When the gas-phase reaction SiH3Me → SiH2Me + H is calculated with a collision-limit estimate on ωB97M-V//PBE0-D3(BJ) (remark: not checked against measurements), the log10 of an upper bound on the high-pressure rate constant in s⁻¹ (200 °C) is -25.8, the log10 of an upper bound on the high-pressure rate constant in s⁻¹ (300 °C) is -18.3 and the log10 of an upper bound on the high-pressure rate constant in s⁻¹ (400 °C) is -13.0.
When the gas-phase reaction Si(CF3)Cl3 → Si(CF3)Cl2 + Cl is calculated with a collision-limit estimate on ωB97M-V//PBE0-D3(BJ) (remark: not checked against measurements), the log10 of an upper bound on the high-pressure rate constant in s⁻¹ (200 °C) is -33.9, the log10 of an upper bound on the high-pressure rate constant in s⁻¹ (300 °C) is -24.9 and the log10 of an upper bound on the high-pressure rate constant in s⁻¹ (400 °C) is -18.6.
We ran a collision-limit estimate on ωB97M(2)//PBE0-D3(BJ) on the gas-phase reaction GaH2Cl → GaHCl + H (remark: not checked against measurements) and found that its log10 of an upper bound on the high-pressure rate constant in s⁻¹ (200 °C) is -19.5, its log10 of an upper bound on the high-pressure rate constant in s⁻¹ (300 °C) is -13.1 and its log10 of an upper bound on the high-pressure rate constant in s⁻¹ (400 °C) is -8.7.
When the gas-phase reaction TiCp2(NMe2)2 → TiCp2(NMe2) + NMe2 is calculated with a collision-limit estimate on PBE0-D3(BJ) (remark: not checked against measurements), the log10 of an upper bound on the high-pressure rate constant in s⁻¹ (200 °C) is 2.4, the log10 of an upper bound on the high-pressure rate constant in s⁻¹ (300 °C) is 5.5 and the log10 of an upper bound on the high-pressure rate constant in s⁻¹ (400 °C) is 7.6.
We ran a collision-limit estimate on CCSD(T)//PBE0-D3(BJ) on the gas-phase reaction GeHBr3 → GeHBr2 + Br (remark: not checked against measurements) and found that its log10 of an upper bound on the high-pressure rate constant in s⁻¹ (200 °C) is -18.1, its log10 of an upper bound on the high-pressure rate constant in s⁻¹ (300 °C) is -11.9 and its log10 of an upper bound on the high-pressure rate constant in s⁻¹ (400 °C) is -7.6.
When the gas-phase reaction SbPh3 → SbPh2 + Ph is calculated with a collision-limit estimate on ωB97M(2)//PBE0-D3(BJ) (remark: not checked against measurements), the log10 of an upper bound on the high-pressure rate constant in s⁻¹ (200 °C) is -12.9, the log10 of an upper bound on the high-pressure rate constant in s⁻¹ (300 °C) is -7.0 and the log10 of an upper bound on the high-pressure rate constant in s⁻¹ (400 °C) is -3.0.
We ran a collision-limit estimate on CCSD(T)//PBE0-D3(BJ) on the gas-phase reaction Zr(nBu)Cl3 → ZrCl3 + nBu (remark: not checked against measurements) and found that its log10 of an upper bound on the high-pressure rate constant in s⁻¹ (200 °C) is -11.8, its log10 of an upper bound on the high-pressure rate constant in s⁻¹ (300 °C) is -6.3 and its log10 of an upper bound on the high-pressure rate constant in s⁻¹ (400 °C) is -2.5.
We ran a collision-limit estimate on PBE0-D3(BJ) on the gas-phase reaction Zr(MeCp)2Me(OMe) → Zr(MeCp)2(OMe) + Me (remark: not checked against measurements) and found that its log10 of an upper bound on the high-pressure rate constant in s⁻¹ (200 °C) is -7.7, its log10 of an upper bound on the high-pressure rate constant in s⁻¹ (300 °C) is -3.2 and its log10 of an upper bound on the high-pressure rate constant in s⁻¹ (400 °C) is 0.0.
We ran a collision-limit estimate on PBE0-D3(BJ) on the gas-phase reaction AsBr → As + Br (remark: not checked against measurements) and found that its log10 of an upper bound on the high-pressure rate constant in s⁻¹ (200 °C) is -14.8, its log10 of an upper bound on the high-pressure rate constant in s⁻¹ (300 °C) is -9.7 and its log10 of an upper bound on the high-pressure rate constant in s⁻¹ (400 °C) is -6.1.
We ran a collision-limit estimate on r2SCAN-D4//PBE0-D3(BJ) on the gas-phase reaction SnH2F2 → SnHF2 + H (remark: not checked against measurements) and found that its log10 of an upper bound on the high-pressure rate constant in s⁻¹ (200 °C) is -15.0, its log10 of an upper bound on the high-pressure rate constant in s⁻¹ (300 °C) is -9.4 and its log10 of an upper bound on the high-pressure rate constant in s⁻¹ (400 °C) is -5.5.
When the gas-phase reaction CoCp(CO)(NCMe) → CoCp(NCMe) + CO (NCMe: acetonitrile) is calculated with a collision-limit estimate on CCSD(T)//PBE0-D3(BJ) (remark: not checked against measurements; a ground state's spin is unsure; a large T1 diagnostic), the log10 of an upper bound on the high-pressure rate constant in s⁻¹ (200 °C) is 1.6, the log10 of an upper bound on the high-pressure rate constant in s⁻¹ (300 °C) is 4.5 and the log10 of an upper bound on the high-pressure rate constant in s⁻¹ (400 °C) is 6.6.
We ran a collision-limit estimate on PBE0-D3(BJ) on the gas-phase reaction Ba(triaz)2 → Ba(triaz) + triaz (triaz: 1,3-diisopropyltriazenido) (remark: not checked against measurements) and found that its log10 of an upper bound on the high-pressure rate constant in s⁻¹ (200 °C) is -19.2, its log10 of an upper bound on the high-pressure rate constant in s⁻¹ (300 °C) is -12.0 and its log10 of an upper bound on the high-pressure rate constant in s⁻¹ (400 °C) is -7.0.
We ran a collision-limit estimate on r2SCAN-D4//PBE0-D3(BJ) on the gas-phase reaction SeMe(SiH3) → SeMe + SiH3 (remark: not checked against measurements) and found that its log10 of an upper bound on the high-pressure rate constant in s⁻¹ (200 °C) is -14.8, its log10 of an upper bound on the high-pressure rate constant in s⁻¹ (300 °C) is -9.2 and its log10 of an upper bound on the high-pressure rate constant in s⁻¹ (400 °C) is -5.2.
We ran a collision-limit estimate on ωB97M-V//PBE0-D3(BJ) on the gas-phase reaction PtCl → Pt + Cl (remark: not checked against measurements; spin-orbit coupling is treated only roughly; a ground state's spin is unsure; the program warned about an electronic state) and found that its log10 of an upper bound on the high-pressure rate constant in s⁻¹ (200 °C) is -17.6, its log10 of an upper bound on the high-pressure rate constant in s⁻¹ (300 °C) is -11.9 and its log10 of an upper bound on the high-pressure rate constant in s⁻¹ (400 °C) is -7.9.
When the gas-phase reaction InCl3(CO) → InCl3 + CO is calculated with a collision-limit estimate on ωB97M(2)//PBE0-D3(BJ) (remark: not checked against measurements), the log10 of an upper bound on the high-pressure rate constant in s⁻¹ (200 °C) is 12.7.
We ran a collision-limit estimate on CCSD(T)//PBE0-D3(BJ) on the gas-phase reaction GaMe2(iPr-amd) → GaMe2 + iPr-amd (iPr-amd: N,N'-diisopropylacetamidinato) (remark: not checked against measurements) and found that its log10 of an upper bound on the high-pressure rate constant in s⁻¹ (200 °C) is -26.8, its log10 of an upper bound on the high-pressure rate constant in s⁻¹ (300 °C) is -18.5 and its log10 of an upper bound on the high-pressure rate constant in s⁻¹ (400 °C) is -12.8.
When the gas-phase reaction SeCl(OEt) → SeCl + OEt is calculated with a collision-limit estimate on CCSD(T)//PBE0-D3(BJ) (remark: not checked against measurements), the log10 of an upper bound on the high-pressure rate constant in s⁻¹ (200 °C) is -7.4, the log10 of an upper bound on the high-pressure rate constant in s⁻¹ (300 °C) is -2.9 and the log10 of an upper bound on the high-pressure rate constant in s⁻¹ (400 °C) is 0.3.
When the gas-phase reaction Zn(CF3)Cl → ZnCl + CF3 is calculated with a collision-limit estimate on r2SCAN-D4//PBE0-D3(BJ) (remark: not checked against measurements), the log10 of an upper bound on the high-pressure rate constant in s⁻¹ (200 °C) is -12.1, the log10 of an upper bound on the high-pressure rate constant in s⁻¹ (300 °C) is -6.8 and the log10 of an upper bound on the high-pressure rate constant in s⁻¹ (400 °C) is -3.1.
When the gas-phase reaction PtMe2(PMe3)2 → PtMe(PMe3)2 + Me is calculated with a collision-limit estimate on r2SCAN-D4//PBE0-D3(BJ) (remark: not checked against measurements), the log10 of an upper bound on the high-pressure rate constant in s⁻¹ (200 °C) is -8.5, the log10 of an upper bound on the high-pressure rate constant in s⁻¹ (300 °C) is -3.6 and the log10 of an upper bound on the high-pressure rate constant in s⁻¹ (400 °C) is -0.2.
We ran a collision-limit estimate on r2SCAN-D4//PBE0-D3(BJ) on the gas-phase reaction SiH3(iPr-amd) → SiH3 + iPr-amd (iPr-amd: N,N'-diisopropylacetamidinato) (remark: not checked against measurements) and found that its log10 of an upper bound on the high-pressure rate constant in s⁻¹ (200 °C) is -18.7, its log10 of an upper bound on the high-pressure rate constant in s⁻¹ (300 °C) is -12.0 and its log10 of an upper bound on the high-pressure rate constant in s⁻¹ (400 °C) is -7.3.
We ran a collision-limit estimate on r2SCAN-D4//PBE0-D3(BJ) on the gas-phase reaction AlH3(C2H4) → AlH3 + C2H4 (remark: not checked against measurements) and found that its log10 of an upper bound on the high-pressure rate constant in s⁻¹ (200 °C) is 10.4, its log10 of an upper bound on the high-pressure rate constant in s⁻¹ (300 °C) is 11.4 and its log10 of an upper bound on the high-pressure rate constant in s⁻¹ (400 °C) is 12.0.
When the gas-phase reaction CuF2 → CuF + F is calculated with a collision-limit estimate on PBE0-D3(BJ) (remark: not checked against measurements), the log10 of an upper bound on the high-pressure rate constant in s⁻¹ (200 °C) is -23.7, the log10 of an upper bound on the high-pressure rate constant in s⁻¹ (300 °C) is -16.7 and the log10 of an upper bound on the high-pressure rate constant in s⁻¹ (400 °C) is -11.7.
We ran a collision-limit estimate on ωB97M-V//PBE0-D3(BJ) on the gas-phase reaction AlH2(OiPr) → AlH2 + OiPr (remark: not checked against measurements) and found that its log10 of an upper bound on the high-pressure rate constant in s⁻¹ (200 °C) is -35.8, its log10 of an upper bound on the high-pressure rate constant in s⁻¹ (300 °C) is -26.4 and its log10 of an upper bound on the high-pressure rate constant in s⁻¹ (400 °C) is -19.7.
When the gas-phase reaction ZrCl3 → ZrCl2 + Cl is calculated with a collision-limit estimate on CCSD(T)//PBE0-D3(BJ) (remark: not checked against measurements; a ground state's spin is unsure), the log10 of an upper bound on the high-pressure rate constant in s⁻¹ (200 °C) is -39.4, the log10 of an upper bound on the high-pressure rate constant in s⁻¹ (300 °C) is -29.6 and the log10 of an upper bound on the high-pressure rate constant in s⁻¹ (400 °C) is -22.6.
When the gas-phase reaction AlHF2 → AlF2 + H is calculated with a collision-limit estimate on ωB97M-V//PBE0-D3(BJ) (remark: not checked against measurements), the log10 of an upper bound on the high-pressure rate constant in s⁻¹ (200 °C) is -23.7, the log10 of an upper bound on the high-pressure rate constant in s⁻¹ (300 °C) is -16.7 and the log10 of an upper bound on the high-pressure rate constant in s⁻¹ (400 °C) is -11.7.
When the gas-phase reaction Fe(CO)4(py) → Fe(CO)3(py) + CO (py: pyridine) is calculated with a collision-limit estimate on ωB97M(2)//PBE0-D3(BJ) (remark: not checked against measurements; far from the other functionals; a ground state's spin is unsure), the log10 of an upper bound on the high-pressure rate constant in s⁻¹ (200 °C) is -3.8, the log10 of an upper bound on the high-pressure rate constant in s⁻¹ (300 °C) is 0.3 and the log10 of an upper bound on the high-pressure rate constant in s⁻¹ (400 °C) is 3.2.
We ran a collision-limit estimate on PBE0-D3(BJ) on the gas-phase reaction Hf(NCO)4 → Hf(NCO)3 + NCO (remark: not checked against measurements) and found that its log10 of an upper bound on the high-pressure rate constant in s⁻¹ (200 °C) is -38.2, its log10 of an upper bound on the high-pressure rate constant in s⁻¹ (300 °C) is -28.1 and its log10 of an upper bound on the high-pressure rate constant in s⁻¹ (400 °C) is -21.0.
When the gas-phase reaction TaF → Ta + F is calculated with a collision-limit estimate on ωB97M-V//PBE0-D3(BJ) (remark: not checked against measurements; spin-orbit coupling is treated only roughly), the log10 of an upper bound on the high-pressure rate constant in s⁻¹ (200 °C) is -45.7, the log10 of an upper bound on the high-pressure rate constant in s⁻¹ (300 °C) is -35.0 and the log10 of an upper bound on the high-pressure rate constant in s⁻¹ (400 °C) is -27.5.
We ran a collision-limit estimate on CCSD(T)//PBE0-D3(BJ) on the gas-phase reaction NBr2 → NBr + Br (remark: not checked against measurements) and found that its log10 of an upper bound on the high-pressure rate constant in s⁻¹ (200 °C) is -0.7, its log10 of an upper bound on the high-pressure rate constant in s⁻¹ (300 °C) is 2.2 and its log10 of an upper bound on the high-pressure rate constant in s⁻¹ (400 °C) is 4.2.
When the gas-phase reaction PMe2(NMe2) → PMe2 + NMe2 is calculated with a collision-limit estimate on ωB97M-V//PBE0-D3(BJ) (remark: not checked against measurements), the log10 of an upper bound on the high-pressure rate constant in s⁻¹ (200 °C) is -12.9, the log10 of an upper bound on the high-pressure rate constant in s⁻¹ (300 °C) is -7.3 and the log10 of an upper bound on the high-pressure rate constant in s⁻¹ (400 °C) is -3.4.
We ran a collision-limit estimate on ωB97M(2)//PBE0-D3(BJ) on the gas-phase reaction [Sr(NH2)2]2 → 2 Sr(NH2)2 (remark: not checked against measurements) and found that its log10 of an upper bound on the high-pressure rate constant in s⁻¹ (200 °C) is -13.5, its log10 of an upper bound on the high-pressure rate constant in s⁻¹ (300 °C) is -7.9 and its log10 of an upper bound on the high-pressure rate constant in s⁻¹ (400 °C) is -4.0.
We ran a collision-limit estimate on PBE0-D3(BJ) on the gas-phase reaction Al(OSiMe3)3 → Al(OSiMe3)2 + OSiMe3 (remark: not checked against measurements) and found that its log10 of an upper bound on the high-pressure rate constant in s⁻¹ (200 °C) is -38.7, its log10 of an upper bound on the high-pressure rate constant in s⁻¹ (300 °C) is -28.3 and its log10 of an upper bound on the high-pressure rate constant in s⁻¹ (400 °C) is -21.0.